ωB97M-V//ωB97X-D3(BJ) predicts that gaseous (CF3)2CO (name: hexafluoroacetone) has a O 2p share of the orbital emptied by vertical ionization of 60 %, a F 2p share of the orbital emptied by vertical ionization of 17 %, a C 2p share of the orbital emptied by vertical ionization of 14 %, a C 2s share of the orbital emptied by vertical ionization of 6 % and a root-mean-square radius of the orbital emptied by vertical ionization of 1.6 Å.
B2GP-PLYP-D3(BJ)//ωB97X-D3(BJ) gives the gas-phase dissociative ionization e⁻ + SiMe3(CH2Ph) → SiMe2(CH2Ph)⁺ (rearranged) + CH3 + 2 e⁻ (remark: not checked against measurements) a thermochemical threshold energy at 0 K of 9.62 eV.